Computed values

formula & space group & system & theory & remark & result \\
\hline
4H-silicon carbide & P63mc & Mg_{Si}–C_{Si} complex, hk configuration on the Si sublattice, M = 2 μB (q = 0) and 1 μB (q = -1), metastable geometry in the -1 charge state & HISS & the spin is unsure & ΔQ in the one-dimensional configuration coordinate diagram (0/-1) 0.88 amu^½ Å; maximum ionic displacement between the 0 and -1 charge states 0.08 Å \\
monoclinic hafnium oxide & P21/c & Fe_{i} center, overall spin moment 3 μB when the defect charge is +1, 2 μB when it is 0 & DD-r²SCAN & - & ΔQ in the one-dimensional configuration coordinate diagram (+1/0) 7.51 amu^½ Å; maximum ionic displacement between the +1 and 0 charge states 0.89 Å \\
low quartz (silica) & - & K_{i}–C_{O} complex, overall spin moment 1 μB when the defect charge is 0, 0 μB when it is -1 & DD-r²SCAN & - & ΔQ in the one-dimensional configuration coordinate diagram (0/-1) 1.61 amu^½ Å; maximum ionic displacement between the 0 and -1 charge states 0.09 Å \\
diamond cubic Si & Fd-3m & As on Si's site next to Sb on Si's site, net spin 0 μB at charge +2 and 1 μB at charge +1 & DD-r²SCAN & the pair isn't bound at some charges & ΔQ in the one-dimensional configuration coordinate diagram (+2/+1) 1.28 amu^½ Å; maximum ionic displacement between the +2 and +1 charge states 0.08 Å \\
beta-gallium oxide & C2/m & V_{O}–Li_{Ga} complex, 4 O around the Ga site (mean 1.84 Å) and 3 Ga around the O site (mean 1.91 Å), M = 2 μ_B for charge +2, 1 μ_B for charge +1 & r²SCAN & one charge would lose its carrier to a band & ΔQ in the one-dimensional configuration coordinate diagram (+2/+1) 2.27 amu^½ Å; maximum ionic displacement between the +2 and +1 charge states 0.21 Å \\